Calculated properties

formula	symmetry	system	method	remark	result
rhombohedral Tl2Ga2AlAs5	R3m, rhombohedral	-	HSE06	-	density of states within about 0.2 eV of the Fermi level 0.019 states/eV per atom
orthorhombic ordered Al1.5Ga0.5NAs	Cmm2, orthorhombic	-	r²SCAN	-	density of states within about 0.2 eV of the Fermi level 0.123 states/eV per atom
cubic CaInF6	Fm-3m, cubic	-	MGGAC	-	density of states within about 0.2 eV of the Fermi level 1.757 states/eV per atom
La3YBi4	Cmmm	+4.5% shear strain between [100] and [001]	r²SCAN	-	density of states within about 0.2 eV of the Fermi level 0.089 states/eV per atom; energy relative to the unstrained cell 12.32 meV/atom; shear stress 2.470 GPa
Lu2SiS	R-3m	on the lattice of Sc2SiS	r²SCAN	-	density of states within about 0.2 eV of the Fermi level 0.276 states/eV per atom; mean Fermi velocity 4.991 10⁵ m/s
monoclinic V2Al3	C2/m, monoclinic	uniaxially strained by +1% along [001]	revTPSS	-	density of states within about 0.2 eV of the Fermi level 0.387 states/eV per atom
tetragonal Ba2MnZn2P2O2	I4/mmm, tetragonal	-	optB88-vdW	-	density of states within about 0.2 eV of the Fermi level 0.333 states/eV per atom; spin polarisation near the Fermi level -71.98 %; largest spin moment on one atom 3.965 μB
monoclinic Gd2La2ON3	Pm, monoclinic	-	r²SCAN	-	density of states within about 0.2 eV of the Fermi level 0.191 states/eV per atom; spin polarisation near the Fermi level -0.01 %; largest spin moment on one atom 6.983 μB
tetragonal TaPt	P4/mmm, tetragonal	-	WC	-	density of states within about 0.2 eV of the Fermi level 0.565 states/eV per atom; mean Fermi velocity 6.282 10⁵ m/s; shear modulus (Hill average) 125.3 GPa; Young's modulus (Hill average) 327.1 GPa; elastic constant C11 505.8 GPa; elastic constant C12 118.1 GPa
RhPtIrAl3	P4mm	-	SCAN	-	density of states within about 0.2 eV of the Fermi level 0.208 states/eV per atom
monoclinic ordered Sr0.25Ca0.75Ge	Cm, monoclinic	uniaxial ε_[100] = +2%, ε⊥ = 0	HSE06	-	density of states within about 0.2 eV of the Fermi level 0.300 states/eV per atom; energy relative to the unstrained cell 2.709 meV/atom; uniaxial stress, positive in tension 1.721 GPa
rhombohedral Er2SbSe	R-3m, rhombohedral	-	WC	-	density of states within about 0.2 eV of the Fermi level 8.872 states/eV per atom; mean Fermi velocity 0.194 10⁵ m/s; spin polarisation near the Fermi level -98.55 %; largest spin moment on one atom 2.448 μB
Re2CoGa	F-43m	-	GGA-PBEsol	-	density of states within about 0.2 eV of the Fermi level 0.468 states/eV per atom; mean Fermi velocity 3.047 10⁵ m/s; spin polarisation near the Fermi level 10.01 %; shear modulus (Hill average) 58.72 GPa; Young's modulus (Hill average) 164.5 GPa; elastic constant C11 305.6 GPa
tetragonal Sc2AuO2	I4/mmm, tetragonal	-	GGA-PBEsol	-	density of states within about 0.2 eV of the Fermi level 0.164 states/eV per atom; shear modulus (Hill average) 48.14 GPa; Young's modulus (Hill average) 126.5 GPa; elastic constant C11 198.0 GPa; elastic constant C12 110.8 GPa; elastic constant C13 62.97 GPa
tetragonal CoSc2	I4/mcm, tetragonal	-	GGA-PBEsol	-	density of states within about 0.2 eV of the Fermi level 1.240 states/eV per atom
hexagonal SnHgSeTe	P-6m2, hexagonal	-	LDA	-	density of states within about 0.2 eV of the Fermi level 0.190 states/eV per atom
IrGe2	Fm-3m	-	r²SCAN	-	density of states within about 0.2 eV of the Fermi level 0.400 states/eV per atom; Drude plasma energy (mean over directions) 6.390 eV; resistivity times mean free path, ρλ (mean over directions) 10.80 10⁻¹⁶ Ω m²
tetragonal Au2CuAl	P4/mmm, tetragonal	-	LAK	-	density of states within about 0.2 eV of the Fermi level 0.258 states/eV per atom; mean Fermi velocity 11.54 10⁵ m/s
InGa4P4Sb	R3m	-	vdW-DF3-opt2	-	density of states within about 0.2 eV of the Fermi level 0.125 states/eV per atom
Mg2WCu3	P4/mmm	on the lattice of Mg2WRh3	WC	-	density of states within about 0.2 eV of the Fermi level 0.426 states/eV per atom
orthorhombic Ca2ZnNi2	Immm, orthorhombic	-	GGA-PBEsol	-	density of states within about 0.2 eV of the Fermi level 0.515 states/eV per atom; shear modulus (Hill average) 31.41 GPa; Young's modulus (Hill average) 81.58 GPa; Poisson's ratio (Hill average) 0.298; longitudinal speed of sound in a polycrystal 4.804 km/s; transverse speed of sound in a polycrystal 2.575 km/s
tetragonal SrAl4	I4/mmm, tetragonal	-	WC	doubtful	density of states within about 0.2 eV of the Fermi level 0.403 states/eV per atom
Pd2PtAu	P4/mmm	-	WC	-	density of states within about 0.2 eV of the Fermi level 1.563 states/eV per atom; mean Fermi velocity 2.685 10⁵ m/s
cubic Rh3Ir	Pm-3m, cubic	-	LDA+SOC	-	density of states within about 0.2 eV of the Fermi level 1.248 states/eV per atom; mean Fermi velocity 4.857 10⁵ m/s